At the PBEsol level, a 2D sheet of ordered Hf0.5Zr0.5STe0.75Se0.25 (remark: doubtful: it includes the strain energy of another functional's geometry) shows an alloy formation energy referenced to the corresponding HfZrS2Se2 and HfZrS2Te2 sheets of -1.040 meV per atom.

At the AM05 level, a 2D sheet of ordered Hf0.5Zr0.5STe0.25Se0.75 (remark: doubtful: it includes the strain energy of another functional's geometry) shows an alloy formation energy referenced to the corresponding HfZrS2Se2 and HfZrS2Te2 sheets of 2.047 meV per atom.